First-principles data

r²SCAN gives defect chalcopyrite HgAl$_2$S$_4$ a m$_e$* of 0.29 m0.